Calculations on an O atom (bonded to 3 In and 1 Ga; 3.75 Å from the defect) at interstitial H (charge -1; as a hydroxyl; nearest metals Zn at 2.5 Å, Zn at 2.5 Å, Zn at 2.5 Å, Ga at 3.2 Å and Ga at 3.2 Å) in In-Ga-Zn oxide (amorphous, 1:2:1 metal atomic ratio) with DFT-r2SCAN (remark: such values missed their lab check; a learned potential made the glass; metals trap two of the electrons, and in HSE06 such forms are almost never as stable as charge +1; includes a lasting rearrangement of the glass) yield a ¹⁷O quadrupolar coupling constant C_Q of -3.29 MHz and an EFG tensor asymmetry of 0.61.

With ωB97M-V//ωB97X-D3(BJ), we obtain for gas-phase cleavage of Fe(CO)(NO)⁺ into Fe(CO) and NO with charge retention on NO (remark: not checked against measurements; the double hybrid and the other functionals disagree; a ground state's spin is unsure; spin-contaminated) an E_diss at 0 K of 4.52 eV.

Calculations on solid C2H8Br2Si2 (SMILES Br[SiH2]CC[SiH2]Br) (molecular solid, SG Pbca, 4 f.u./cell) with PBE0-D4//rev-vdW-DF2 (remark: the same calculation in rev-vdW-DF2 missed its lab check on differences between like compounds; melting and decomposition are ignored) yield a vapour pressure at -25 °C expressed as log₁₀(p/Pa) of -0.3, a vapour pressure at 25 °C expressed as log₁₀(p/Pa) of 2.4, a vapour pressure at 75 °C expressed as log₁₀(p/Pa) of 4.3 and a T_sub at a vapor pressure of 1 Torr of 293 K.

Calculations on the reaction N-H* + MoO2Cl2 → N-MoO2Cl* + HCl at a full inhibitor layer of butylamine (bound by BuNH2 → C4H11N*; 1.7 per nm²) on amorphous Si3N4 film surface with NH2 and NH site densities of 4.3 and 4.3 nm⁻², respectively (1.16 nm² supercell, gas pressure 10 Pa) with transition-state theory on HSE06-D3(BJ)//r2SCAN+rVV10 (remark: not checked against measurements; an unconfirmed saddle; its edge-sharing tetrahedra may be unusually reactive; one patch of a glass that a learned potential made; the separated products may be too high; the slab has a lower form; with estimated vibrations) yield a log10(net TOF / s⁻¹) at 250 °C, without competing reactions of 1.1, a log10(net TOF / s⁻¹) at 400 °C, without competing reactions of 3.8 and a log10(net TOF / s⁻¹) at 550 °C, without competing reactions of 4.0.

With r2SCAN+rVV10, we obtain for H2O on the bare GaN(10-10) surface (coverage 1.01 per nm², reacted: split into OH (on Ga) and H (on N), 1 O-H bond opened) a nonlocal dispersion contribution to the adsorption energy of -0.10 eV.

With PBE0-D3(BJ), we obtain for the gas-phase reaction GaFCl2 → GaFCl + Cl a r(Ga-Cl), leaving ligand, reactant geometry of 2.094 Å, a total Mayer-Wiberg bond order to the leaving ligand of 1.02, a relaxed bond force constant k_relaxed for the bond that dissociates of 280 N/m, a QTAIM charge of the leaving ligand in the reactant of -0.53 e and an electronic bond dissociation energy without fragment relaxation of 404 kJ mol⁻¹.

Calculations on gaseous RhCp(CO)(NMe3)⁺ (doublet, cation of: carbonyl(cyclopentadienyl)(trimethylamine)rhodium) with ωB97X-D3(BJ) yield a zero-point vibrational energy of 5.945 eV.

Calculations on the anation of [Al(H2O)6]³⁺ by NO3⁻ in aqueous medium to yield [Al(NO3)(H2O)5]²⁺ and H2O (ligand, in any protonation state: nitrate) with ωB97M-V/SMD//B3LYP-D4 with 12 explicit outer waters (remark: this method missed its lab check; the method's mean absolute error on like measurements is 1.8 log units) yield a log stability constant (log₁₀ K) at 25 °C of -1.0 and a ΔrG° at 25 °C of 5.5 kJ mol⁻¹.

With CCSD(T)//PBE0-D3(BJ), we obtain for the gas-phase reaction InMe2(OtBu) → InMe2(OH) + Me2C=CH2 (remark: not checked against measurements) a ΔH_298K for the reaction of 59.5 kJ mol⁻¹.

With LC-ωPBE-D3(BJ)/SMD//B3LYP-D4, we obtain for HF2⁻-induced Si–O scission of Si(NHSiH3)2(OH)-OSiH3 (SiON cluster model) in water (3 additional explicit water molecules, 1 M etchant, associative mechanism) (remark: this method missed its lab check) a relative Gibbs energy of the pre-reactive complex (25 °C, separated reactants as zero) of 24.3 kJ mol⁻¹, a G_rel of the 1st TS (forming Si–F bond, 25 °C, zero at separated reactants) of 49.5 kJ mol⁻¹, a G_rel of the intermediate (adduct, 25 °C, separated reactants as reference) of 34.0 kJ mol⁻¹, a Gibbs free energy ΔG at 25 °C of the second transition state, in which the Si–O bond breaks and H is transferred, referenced to infinitely separated reactants of 56.5 kJ mol⁻¹ and a Gibbs energy ΔG of the post-reactive complex relative to the reactants at infinite separation (25 °C) of 16.2 kJ mol⁻¹.

With DFT-r2SCAN, we obtain for interstitial hydrogen in amorphous indium gallium zinc oxide (In:Ga:Zn = 3:1:2) (defect charge +1, OH group bound through O to Zn, In and Ga at 1.99, 2.16 and 2.30 Å, respectively, next-nearest O at 2.39 Å from H) (remark: a learned potential made the glass; this method's wavenumbers just missed their lab check) a ν_O-H (harmonic) of 3624 1/cm, an oxygen–hydrogen bond length of 0.973 Å and a Bader charge of the hydrogen atom of 0.61 e.

With optB86b-vdW on r2SCAN geometries, we obtain for vacancy-assisted cobalt migration in WSi2 in #139 (Si sublattice, paired with V_Si, rich limits at the elemental references or the onset of spontaneous vacancy formation, other compounds not considered) (remark: the same calculation in r2SCAN missed its lab check; may not be converged with the cell's size; the lone guest isn't fully relaxed; diffusion in real samples may be far faster) an Ea for diffusion, equilibrium cv, W-rich of 1.86 eV and an Ea for diffusion, equilibrium cv, Si-rich of 2.33 eV.

With rev-vdW-DF2, we obtain for the band of the Ge-H stretch of GeH bonded to three Ge (one mode per cell) at the reacting site before the step Ge-H* + HfCl4 → Ge-HfCl3* + HCl on Ge(111) with 100% of its topmost atoms present as Ge–H (one H each) (1.2 nm² surface cell) (remark: not checked against measurements) an infrared intensity per cell for polarization perpendicular to the surface of 24 km/mol.

Calculations on the reaction Hf(NO3)4 → HfN4O12* (with its ring open) at a full inhibitor layer of aniline (bound by aniline → C6H6N* + ½ H2; 1.9 per nm²) on bare Ru(0001) (1.57 nm² cell, gas at 10 Pa) with transition-state theory on r2SCAN+rVV10 (remark: not checked against measurements; from a constrained structure, not a true saddle; with estimated vibrations) yield an Arrhenius activation energy referenced to the adsorbed state at 250 °C of 0.05 eV, a log10 of the forward prefactor in s⁻¹ at 250 °C, with the adsorbed state as the initial state of 13.1, a log10(k/s⁻¹) from the adsorbed state at 250 °C of 12.7, a decadic logarithm of the reverse reaction rate constant, k in s⁻¹, at 250 °C of -1.1 and a log10 of the reactive uptake coefficient at 250 °C of 0.0.

Calculations on Ru_n (n = 3) on an α-cristobalite SiO2(101) slab carrying 4.9 surface NH2 groups/nm² (most favorable adsorption geometry found, cluster unreacted with the surface) with rev-vdW-DF2 (remark: the same calculation in r2SCAN+rVV10 missed its lab check; may include a change of the surface itself; an atom lies within the surface; includes the cost of raising sunken adatoms to the surface; rests on an intact structure that is metastable against reacting with the surface; a cluster changed between flat and heaped in this method; the surface is metastable, as it has a lower form) yield a cluster binding energy per atom vs. separated adatoms on the surface (positive = bound) of 0.85 eV and an adatom detachment energy (one atom, final state an isolated adatom) of 1.46 eV.

Calculations on an O atom (bonded to 3 Zn; 3.45 Å from the defect) at an O vacancy holding two H (charge +2; as one H on metal and a hydroxyl; the missing O was bonded to 4 Zn; nearest metals Zn at 2.1 Å, Zn at 2.2 Å, Zn at 2.3 Å, Zn at 2.8 Å and Zn at 3.7 Å) in amorphous Ga-Zn mixed oxide with a molar Ga-to-Zn ratio of 1:5 with DFT-r2SCAN (remark: such values missed their lab check; a learned potential made the glass) yield a ¹⁷O quadrupolar coupling constant C_Q of 3.17 MHz and an EFG tensor asymmetry of 0.27.

With r2SCAN+rVV10, we obtain for an α-In2Se3-type monolayer of In2S3 at the transition state of uniform reversal with its dipole like the polar form's (the polar form is taken with its fourfold metal below and sixfold above, in an applied vertical field D/ε0, positive upward, atoms held fixed) (remark: not checked against measurements) a ΔE relative to the polar state at -2 V/nm of 30.08 meV per 5-atom cell, a ΔE relative to the polar state at -1 V/nm of 27.30 meV per 5-atom cell, a ΔE relative to the polar state at -0.4 V/nm of 25.67 meV per 5-atom cell, a ΔE relative to the polar state at 0 V/nm of 24.60 meV per 5-atom cell, a ΔE relative to the polar state at 0.4 V/nm of 23.54 meV per 5-atom cell and a ΔE relative to the polar state at 1 V/nm of 21.97 meV per 5-atom cell.

Calculations on an ordered monolayer of the phosphonic acid C4H11O3P (R-PO(OH)2 → RPO3H* + ½ H2, R = butyl) on clean W(110) (4.72 molecules/nm², 1 per cell) with BEEF-vdW on rev-vdW-DF2 geometries (remark: not checked against measurements) yield a reaction energy per molecule relative to the uncoated surface and gas-phase molecules (negative = favorable) of -2.49 eV and a work function Φ of the uncoated substrate of 5.07 eV.

Calculations on the reaction Co(SiCl3)(CO)4(g) + e⁻ → Co(CO)4⁺(g) + SiCl3⁻(g) + e⁻ with PBE0-D3(BJ)//ωB97X-D3(BJ) (remark: not checked against measurements; the double hybrid and the other functionals disagree; a ground state's spin is unsure) yield a 0 K thermochemical threshold energy of 7.07 eV.

With DFT-HSE06, we obtain for m-phase Hf0.5Zr0.5O2 (P21/c) with a cerium content of 6.25% of all cations (zero external stress, random alloy modelled by one Hf15Zr15Ce2O64 SQS) a one third of the trace of the static dielectric tensor at fixed strain of 18.9, a lowest principal static dielectric constant at constant strain of 16.1, an intermediate principal value of the clamped static dielectric tensor of 19.4 and a largest principal static relative permittivity ε^S of 21.2.

Calculations on the gas-phase reaction SiH3Me + HF → SiH2MeF + H2 with r2SCAN-D4//PBE0-D3(BJ) (remark: not checked against measurements; the barrier from the reactants' complex may be much higher) yield a one-step barrier height in enthalpy at 298 K with respect to the free reactants of 103.4 kJ mol⁻¹.

With DFT-r2SCAN, we obtain for Si on Ni's site in Ni2Al3 in P-3m1 a ΔV_rel, 180-site supercell of 5.8 Å³, a d_min(defect–Al) of 2.49 Å, an off-centre displacement of the Si defect atom from its site of 0.07 Å and a Bader charge of the Si defect atom of -1.95 e.

Calculations on the gas-phase dissociation GaH(OiPr)⁺ → Ga(OiPr)⁺ + H with ωB97M-V//ωB97X-D3(BJ) (remark: not checked against measurements) yield an E_diss at 0 K of 3.06 eV.

With HISS, we obtain for self-trapped holes (a peroxide at charge +2) in amorphous Ga2O3 (on atoms within a few Å of an O site at the top of the valence band, originally bonded to Ga at 1.76 Å, Ga at 1.83 Å) (remark: a learned potential made the glass; not checked against measurements, and a related check on crystals missed; a single hole may be bound too weakly; one site in one model) a transition level ε(+2/+1) measured down from the CBM of 2.08 eV, a transition level ε(+1/0) measured down from the CBM of 3.20 eV, a transition level ε(+2/+1) measured from the VBM of 2.40 eV and a transition level ε(+1/0) measured from the VBM of 1.27 eV.

Calculations on the gas-phase reaction Ru(CH3)Cp(CO)2 → Ru(CH3)(CO)2 + Cp with optB88-vdW//PBE0-D3(BJ) (remark: not checked against measurements) yield a ΔH_298K of reaction of 406.5 kJ mol⁻¹.

Calculations on an In atom (bonded to 5 O; 2.78 Å from the defect) at an O vacancy holding two H (charge +2; as one H on metal and a hydroxyl; the missing O was bonded to 2 In, 1 Ga and 1 Zn; nearest metals Ga at 1.9 Å, In at 2.2 Å, In at 2.6 Å, Zn at 2.6 Å and Zn at 3.5 Å) in amorphous InGaZnO4 of low density (4.75 g/cm³) with LAK on r2SCAN geometries (remark: such values missed their lab check, which had only other elements; a learned potential made the glass) yield a ¹¹⁵In quadrupole coupling C_Q (eQV_zz/h) of 174 MHz.

With RPBE on r2SCAN geometries, we obtain for the recoil ejection of F from the surface of Si(111) with one chemisorbed fluorine atom on every atop site (outward normal impulse on an outermost fluorine atom bound to 1 surface silicon atom, 1.15 nm² simulation cell at 0 K) (remark: the same calculation in r2SCAN missed its lab check on differences between elements' cohesive energies) a frozen-geometry removal energy E_rem of neutral F of 5.50 eV.

Calculations on a rutile TiO2 supercell (8 formula units) containing 1 interstitial H plus 1 B substituting for Ti (most stable arrangement identified, P1 cell fully relaxed at 0 GPa) with DD-PBE0 on r2SCAN+rVV10 geometries (remark: not checked against measurements) yield a calculated bandgap of 3.5 eV.

With ωB97X-D3(BJ), we obtain for gaseous CoMe(CO)⁺ (quartet, cation of: carbonyl(methyl)cobalt) a zero-point vibrational energy of 1.133 eV, a harmonic wavenumber of the lowest-frequency vibration of 75 1/cm and a maximum harmonic wavenumber ν̃_max of 3166 1/cm.

Calculations on SiGe (F-43m) with Sb on 3.7% of the Ge sites (8.7×10²⁰ cm⁻³) (ordered alloy, periodic array of neutral dopants, at the undoped r2SCAN lattice, no spin-orbit coupling) with HSE06 on r2SCAN geometries (remark: this method missed its lab check) yield a Fermi level relative to the valence band maximum of 1.331 eV, an electron effective mass from the plasma frequency of 0.364 m_0 and an unscreened plasma frequency of 1.81 eV.

Calculations on bis(tert-butylimido)bis(dimethylamido)molybdenum adsorbed on a full inhibitor layer of butanethiol (bound by BuSH → C4H9S* + ½ H2; 5.6 per nm²) on bare (100) face of TiN (surface cell area 1.78 nm²) with rev-vdW-DF2//r2SCAN+rVV10 (remark: not checked against measurements; the reference layer relaxed to a lower form) yield an adsorption energy of the intact molecule, negative when bound of -0.50 eV.

With rev-vdW-DF2 on r2SCAN+rVV10 geometries, we obtain for the reaction Si-H + H2O → Si-OH + H2 of one molecule with one Si-H bond in non-crystalline SiC hydrogenated to 42 at.% H (cell formula Si40C44H60) (for a single site chosen for its low-energy product, bond length 1.49 Å, the Si under attack bound to 1 H and 3 C and the departing H to 1 Si) (remark: not checked against measurements; the glass is a bond-switching model) a ΔE(free molecule + empty glass → pre-reaction complex) of -0.35 eV.